First-principles data

harmonic transition-state theory on RPBE//rev-vdW-DF2 gives isomerization of the cyclic adsorbate cyclo[C(C)CCCHCHCH]* to ring-opened CCCHCHCHCC* on Ru(10-15) a log10 of the forward rate constant in s⁻¹ (200 °C) of 4.3, a log10 of the forward rate constant in s⁻¹ (300 °C) of 5.9, a log10 of the forward rate constant in s⁻¹ (400 °C) of 7.0 and a log10 of the backward rate constant in s⁻¹ (300 °C) of 1.6.
harmonic transition-state theory on rev-vdW-DF2 gives the loss of one N atom from adsorbed N$_{2}$O to the Rh(111) surface, leaving NO* and N* (remark: this method missed its lab check on barriers) a log10 of the forward rate constant in s⁻¹ (200 °C) of 10.7, a log10 of the forward rate constant in s⁻¹ (300 °C) of 11.1, a log10 of the forward rate constant in s⁻¹ (400 °C) of 11.3, a log10 of the backward rate constant in s⁻¹ (300 °C, per site at unit coverages) of -5.3 and a log10 of the reaction probability per collision from the gas (300 °C) of -0.4.
harmonic transition-state theory on RPBE//rev-vdW-DF2 predicts that the reaction CHNC(CH3)NC* → CH3CNCH* + CN* on Ir(111) has a log10 of the forward rate constant in s⁻¹ (200 °C) of -5.7, a log10 of the forward rate constant in s⁻¹ (300 °C) of -2.4, a log10 of the forward rate constant in s⁻¹ (400 °C) of -0.1 and a log10 of the backward rate constant in s⁻¹ (300 °C, per site at unit coverages) of 5.9.
harmonic transition-state theory on optB88-vdW//rev-vdW-DF2 gives AlI* → Al* + I* on Mo(321) (remark: the same calculation in rev-vdW-DF2 missed its lab check on barriers) a log10 of the forward rate constant in s⁻¹ (200 °C) of 11.6, a log10 of the forward rate constant in s⁻¹ (300 °C) of 11.7, a log10 of the forward rate constant in s⁻¹ (400 °C) of 11.8, a log10 of the backward rate constant in s⁻¹ (300 °C, per site at unit coverages) of 8.7 and a log10 of the reaction probability per collision from the gas (300 °C) of 0.0.